- GaIn4P2As3 (Imm2), +3% (001) biaxial strain, out-of-plane dimension fixed: r²SCAN average nearest-neighbor distance ⟨dNN⟩ 2.602 angstrom, shortest Ga nearest-neighbour distance 2.501 angstrom, longest center-to-vertex distance in the Ga coordination polyhedron 2.548 angstrom
- CdB2PbO6 (R-3), +2.4% (10-10) biaxial strain, out-of-plane dimension fixed: GGA-PBEsol (remark: without LO-TO splitting) ω_max(Γ) 1181 1/cm
- L21 MnCo2Si, +3% (110) biaxial strain: GGA-PBEsol (remark: without LO-TO splitting) ω_max(Γ) 341 1/cm
- Ti3Ru3C2N4 (P3m1): r²SCAN mean atomic volume 10 Å³/atom
- MgLa2SiO6 (I4/m): DFT-LDA (remark: doubtful: it includes the strain energy of another functional's geometry) formation energy -3.6 eV atom⁻¹
- Fe3Pt6MnNi2 (C2/m): GGA-PBEsol (remark: not the ground state) bulk modulus 230 GPa
- AgCaAsO4 (I-4): GGA-PBEsol formation energy -1.5 eV atom⁻¹
- Gd2Si2O7 (C2/m), +0.75% biaxial strain in the (100) plane: mTASK magnetization M 1.3 μB/atom
- WPtAg (P4/nmm), +2.4% (001) biaxial strain: PET-OMat-S (machine-learned potential) mean atomic volume 17 Å³/atom
- Sc3Ga2N5 (R-3m), on the lattice of Sc3In2N5: r²SCAN average nearest-neighbor distance ⟨dNN⟩ 2.270 angstrom, average of the 6 shortest interatomic distances from the Ga site 2.249 angstrom
- Sr2SnPbSi (Pm), +1.2% biaxial strain in the (010) plane: optB88-vdW DOS near EF (about ±0.2 eV) 0.506 states/eV per atom, strain energy Es 2.172 meV per atom, ⟨σ∥⟩ (tension positive) 0.707 GPa
- Mg2LiInSe4 (Cm): HSE theoretical bandgap 2.3 eV
- NbNi2 (P6/mmm): rMS-RPBEl mean atomic volume 13 Å³/atom
- CdSn (Pm-3m): MACE-MPA-0 (machine-learned potential) mean atomic volume 26 Å³/atom
- HfZrCSb (P-6m2): HSE theoretical bandgap 0.0 eV
- Rb3LaCl6 (R-3): GGA-PBEsol (remark: doubtful) hole effective mass (harmonic mean over directions) 4.479 m0
- Fe3PdP (Pm-3m): PET-OMat-S (machine-learned potential) mean atomic volume 15 Å³/atom
- TaNbCuAl3 (R3m), uniaxial strain ∥ [1-100]: +2%: mBJ theoretical bandgap 0.0 eV
- YMnFeSi2 (I-4m2): r²SCAN magnetization M 0.8 μB/atom
- Sr2AlGeP (P21/m), fixed Ca2AlGeP cell: r²SCAN (remark: doubtful: the gap is so narrow that the bands may be crossed or inverted) theoretical bandgap 0.0 eV
- W2Cu (Fmmm): r2SCAN-L formation energy 0.3 eV atom⁻¹
- NbPtZn (P-6m2): GGA-PBEsol intrinsic resistivity at 300 K 16 μΩ cm
- Al5As3Se3 (Pmm2): HSE theoretical bandgap 2.1 eV
- MnP-type WP: HSE DOS near EF (about ±0.2 eV) 0.287 states/eV per atom
- β-Si3N4 (P63/m), shear strain of +3.38% between the [0001] and [11-20] directions: DFT-LDA strain energy Es 3.700 meV per atom, τ_shear 3.424 GPa
- Sc2BiSb5S12 (P1): GGA-PBEsol mean atomic volume 25 Å³/atom
- ScCdAu4 (F-43m): GGA-PBEsol formation energy -0.3 eV atom⁻¹
- S (Cmcm), at 4 GPa: HSE06+D3 lowest optical phonon frequency at Γ (imaginary shown as negative) 13.28 1/cm
- Ag2CuAsS4 (I-4): revPBE0 mean atomic volume 22 Å³/atom
- NiSnO3 (R-3), -2.25% uniaxial deformation along [11-20], cell otherwise fixed: GGA-PBEsol max. atomic spin moment ms 1.563 μB, strain energy Es 5.401 meV per atom, uniaxial tensile stress (negative in compression) -7.077 GPa
- AgGaCl3Br (P1), uniaxial strain ∥ [100]: -2%: r²SCAN lowest optical phonon frequency at Γ (imaginary shown as negative) 25.72 1/cm
- TiCoGe2Si2 (R3m): r²SCAN DOS near EF (about ±0.2 eV) 0.319 states/eV per atom, intraband plasma frequency ωp (isotropic average) 3.769 eV, basal-plane Drude plasma energy ħω_p 3.667 eV, Drude plasma frequency for light polarized along c 3.966 eV, ρ0λ averaged over transport directions 18.44 10⁻¹⁶ Ω m², ρλ perpendicular to the c-axis 19.14 10⁻¹⁶ Ω m²